* AlLiS2 (I-42d): DFT (r2SCAN) stabilisation energy of the self-trapped hole relative to the delocalised hole 0.31 eV, depth of the hole polaron level 1.23 eV
* P4O6 (Cmcm): r2SCAN+rVV10 stabilisation energy of the self-trapped hole relative to the delocalised hole 0.78 eV, depth of the hole polaron level 1.85 eV